Formula  Symmetry  Case  expt.  Method  Remark  Result
Co3IrSi8  Cmmm  -  -  SevenNet-l3i5 (machine-learned potential)  -  VRH shear modulus G 25.57 GPa; isotropic Young's modulus in the Voigt–Reuss–Hill (VRH) scheme 72.96 GPa
TiIr3O8  C2/m  -  -  SevenNet-l3i5 (machine-learned potential)  -  VRH shear modulus G 70.40 GPa; isotropic Young's modulus in the Voigt–Reuss–Hill (VRH) scheme 191.8 GPa
ordered GaP0.5As0.5  R3m  at the lattice parameters of In2PAs  -  PET-OMat-S+D3(BJ) (machine-learned potential)  -  VRH shear modulus G 32.57 GPa; isotropic Young's modulus in the Voigt–Reuss–Hill (VRH) scheme 62.65 GPa; C11 64.17 GPa; C12 -1.49 GPa; C13 -4.96 GPa; C33 69.13 GPa
MgCdW2O8  P2  -  -  CHGNet 0.3.0 (machine-learned potential)  -  VRH shear modulus G 31.88 GPa; isotropic Young's modulus in the Voigt–Reuss–Hill (VRH) scheme 86.90 GPa; polycrystalline Poisson's ratio ν (Hill average) 0.363; aggregate compressional wave velocity VP 4.583 km s⁻¹; transverse wave speed cT in a polycrystalline solid 2.127 km s⁻¹; Debye temperature ΘD from the average sound velocity 308.0 K
CuPt-type In0.5Al0.5P  -  -  -  PET-MAD-S 1.6 (machine-learned potential)  -  VRH shear modulus G 36.37 GPa; isotropic Young's modulus in the Voigt–Reuss–Hill (VRH) scheme 93.23 GPa; C11 126.1 GPa; C12 47.66 GPa; C13 38.32 GPa; C33 139.4 GPa
Li8TiO6  P63cm  -  -  PET-MAD-S 1.6 (machine-learned potential)  -  VRH shear modulus G 57.76 GPa; isotropic Young's modulus in the Voigt–Reuss–Hill (VRH) scheme 140.2 GPa; C11 151.3 GPa; C12 49.70 GPa; C13 46.89 GPa; C33 144.2 GPa
As2Te2ClI  P3m1  -  -  PET-OMAD-S+D3(BJ) (machine-learned potential)  -  VRH shear modulus G 18.33 GPa; isotropic Young's modulus in the Voigt–Reuss–Hill (VRH) scheme 47.11 GPa; C11 64.21 GPa; C12 28.02 GPa; C13 24.39 GPa; C33 50.52 GPa
Sc2Ru3Fe3C2  P-4m2  -  -  PET-OMat-S (machine-learned potential)  -  VRH shear modulus G 99.14 GPa; isotropic Young's modulus in the Voigt–Reuss–Hill (VRH) scheme 248.2 GPa; C11 342.3 GPa; C12 86.01 GPa; C13 77.01 GPa; C33 334.6 GPa
InGa2Al3As6  P31m  -  -  MACE-MPA-0 (machine-learned potential)  -  VRH shear modulus G 30.06 GPa; isotropic Young's modulus in the Voigt–Reuss–Hill (VRH) scheme 78.58 GPa; C11 113.4 GPa; C12 55.38 GPa; C13 34.80 GPa; C33 133.9 GPa
Re2NiSn  Ama2  -  -  PET-OMat-S (machine-learned potential)  -  VRH shear modulus G 38.06 GPa; isotropic Young's modulus in the Voigt–Reuss–Hill (VRH) scheme 107.6 GPa
neighborite (NaMgF3)  -  -  shear modulus = 46.7 GPa (perovskite, 298 K, Voigt-Reuss-Hill average)  PBEsol  -  VRH shear modulus G 43.03 GPa; isotropic Young's modulus in the Voigt–Reuss–Hill (VRH) scheme 107.6 GPa; polycrystalline Poisson's ratio ν (Hill average) 0.250; aggregate compressional wave velocity VP 6.493 km s⁻¹; transverse wave speed cT in a polycrystalline solid 3.748 km s⁻¹
CdGeNSb  P3m1  -  -  PET-OMat-S (machine-learned potential)  -  VRH shear modulus G 21.35 GPa; isotropic Young's modulus in the Voigt–Reuss–Hill (VRH) scheme 56.61 GPa; C11 99.89 GPa; C12 37.18 GPa; C13 26.36 GPa; C33 107.0 GPa
Ni6BSn2  P-62m  -  -  MACE-MPA-0 (machine-learned potential)  -  VRH shear modulus G 38.38 GPa; isotropic Young's modulus in the Voigt–Reuss–Hill (VRH) scheme 105.8 GPa; C11 192.5 GPa; C12 141.9 GPa; C13 120.9 GPa; C33 166.8 GPa
NbSiC2  P-4m2  -  -  MACE-MPA-0 (machine-learned potential)  -  VRH shear modulus G 38.51 GPa; isotropic Young's modulus in the Voigt–Reuss–Hill (VRH) scheme 106.0 GPa; C11 219.1 GPa; C12 83.19 GPa; C13 117.9 GPa; C33 219.5 GPa
RbH2PO3Te  Cm  -  -  PBEsol  -  VRH shear modulus G 12.86 GPa; isotropic Young's modulus in the Voigt–Reuss–Hill (VRH) scheme 31.68 GPa; polycrystalline Poisson's ratio ν (Hill average) 0.231; aggregate compressional wave velocity VP 3.234 km s⁻¹; transverse wave speed cT in a polycrystalline solid 1.912 km s⁻¹
Sc2In3YN6  Cm  -  -  PET-OMat-S (machine-learned potential)  -  VRH shear modulus G 91.44 GPa; isotropic Young's modulus in the Voigt–Reuss–Hill (VRH) scheme 230.7 GPa
LiBeP  P4/nmm  -  -  PET-OMat-S (machine-learned potential)  -  VRH shear modulus G 45.62 GPa; isotropic Young's modulus in the Voigt–Reuss–Hill (VRH) scheme 108.8 GPa; C11 165.2 GPa; C12 2.90 GPa; C13 20.77 GPa; C33 114.8 GPa
Zr  Fm-3m  -  Zr (P63/mmc): Young's modulus = 90 GPa; Zr (α (hcp), P63/mmc): shear modulus = 36 GPa; Zr (α, hcp, P63/mmc): Poisson's ratio = 0.33 (polycrystal)  EAM (force field)  -  VRH shear modulus G 27.69 GPa; isotropic Young's modulus in the Voigt–Reuss–Hill (VRH) scheme 75.39 GPa; C11 107.7 GPa; C12 81.94 GPa; C44 45.98 GPa; polycrystalline Poisson's ratio ν (Hill average) 0.361
CdHgSeTe  P3m1  -  -  PBEsol  doubtful  VRH shear modulus G 12.75 GPa; isotropic Young's modulus in the Voigt–Reuss–Hill (VRH) scheme 34.99 GPa; C11 63.64 GPa; C12 41.83 GPa; C13 31.58 GPa; C33 74.69 GPa
inverse perovskite Sc3InC  -  -  -  PBEsol  -  VRH shear modulus G 87.78 GPa; isotropic Young's modulus in the Voigt–Reuss–Hill (VRH) scheme 206.2 GPa; C11 230.8 GPa; C12 42.95 GPa; C44 83.92 GPa; polycrystalline Poisson's ratio ν (Hill average) 0.174
MgCdZn2S4  P3m1  -  -  MACE-MPA-0 (machine-learned potential)  -  VRH shear modulus G 23.13 GPa; isotropic Young's modulus in the Voigt–Reuss–Hill (VRH) scheme 61.44 GPa; C11 91.14 GPa; C12 45.72 GPa; C13 38.29 GPa; C33 111.1 GPa
GaAlNP  R3m  -  -  PET-OMat-S (machine-learned potential)  -  VRH shear modulus G 60.63 GPa; isotropic Young's modulus in the Voigt–Reuss–Hill (VRH) scheme 153.0 GPa; C11 192.4 GPa; C12 53.74 GPa; C13 58.97 GPa; C33 241.5 GPa
Sc2InAlO6  R3  -  -  PBE  -  VRH shear modulus G 84.26 GPa; isotropic Young's modulus in the Voigt–Reuss–Hill (VRH) scheme 217.6 GPa; C11 317.9 GPa; C12 141.8 GPa; C13 103.4 GPa
HgZn2SeTe2  P3m1  -  -  PET-OMat-S (machine-learned potential)  -  VRH shear modulus G 9.98 GPa; isotropic Young's modulus in the Voigt–Reuss–Hill (VRH) scheme 27.67 GPa; C11 62.56 GPa; C12 28.92 GPa; C13 27.33 GPa; C33 73.81 GPa
Cu2InAlO4  Imm2  -  -  SevenNet-0+D3(BJ) (machine-learned potential)  -  VRH shear modulus G 43.45 GPa; isotropic Young's modulus in the Voigt–Reuss–Hill (VRH) scheme 118.7 GPa; polycrystalline Poisson's ratio ν (Hill average) 0.366; aggregate compressional wave velocity VP 5.967 km s⁻¹; transverse wave speed cT in a polycrystalline solid 2.742 km s⁻¹; Debye temperature ΘD from the average sound velocity 402.2 K
CrTaO2S2  Cmmm  -  -  MACE-MPA-0 (machine-learned potential)  -  VRH shear modulus G 65.72 GPa; isotropic Young's modulus in the Voigt–Reuss–Hill (VRH) scheme 164.1 GPa
Zr2N2O  I4/mmm  -  -  PBEsol  -  VRH shear modulus G 38.80 GPa; isotropic Young's modulus in the Voigt–Reuss–Hill (VRH) scheme 107.5 GPa; highest phonon frequency at q = 0 for the cell used in the calculation 815.4 cm⁻¹; polycrystalline Poisson's ratio ν (Hill average) 0.386; aggregate compressional wave velocity VP 6.968 km s⁻¹; transverse wave speed cT in a polycrystalline solid 3.007 km s⁻¹
MgBi2HfO6  R3  -  -  MACE-MPA-0 (machine-learned potential)  -  VRH shear modulus G 42.84 GPa; isotropic Young's modulus in the Voigt–Reuss–Hill (VRH) scheme 111.8 GPa; C11 185.2 GPa; C12 95.22 GPa; C13 42.77 GPa; C33 148.5 GPa
Li7Ge2  Cmmm  at the lattice parameters of Li7Sn2  -  PET-OMAD-S (machine-learned potential)  -  VRH shear modulus G 14.50 GPa; isotropic Young's modulus in the Voigt–Reuss–Hill (VRH) scheme 33.56 GPa; polycrystalline Poisson's ratio ν (Hill average) 0.157; aggregate compressional wave velocity VP 4.141 km s⁻¹; transverse wave speed cT in a polycrystalline solid 2.641 km s⁻¹; Debye temperature ΘD from the average sound velocity 334.8 K
Au  -  -  shear modulus = 28 GPa (hard), Young's modulus = 78 GPa (fcc), C11 = 192.44 GPa (single crystal, 296.5 K), C12 = 157 GPa (fcc, single crystal, 298 K), C44 = 42 GPa (fcc, 298 K), Poisson's ratio = 0.42 (hard drawn)  SevenNet-l3i5 (machine-learned potential)  -  VRH shear modulus G 9.84 GPa; isotropic Young's modulus in the Voigt–Reuss–Hill (VRH) scheme 28.83 GPa; C11 154.1 GPa; C12 131.4 GPa; C44 8.94 GPa; polycrystalline Poisson's ratio ν (Hill average) 0.465
cubic BaSnO3  Pm-3m  -  shear modulus = 99.9 GPa (cubic, ceramic, 298 K, about 95% dense), Young's modulus = 244 GPa (cubic, ceramic)  PBE  -  VRH shear modulus G 88.78 GPa; isotropic Young's modulus in the Voigt–Reuss–Hill (VRH) scheme 217.7 GPa; C11 247.1 GPa; C12 74.97 GPa; C44 90.65 GPa
PtCd2  Fm-3m  -  -  MACE-MPA-0 (machine-learned potential)  -  VRH shear modulus G 14.23 GPa; isotropic Young's modulus in the Voigt–Reuss–Hill (VRH) scheme 40.20 GPa; C11 92.26 GPa; C12 68.79 GPa; C44 16.18 GPa; polycrystalline Poisson's ratio ν (Hill average) 0.413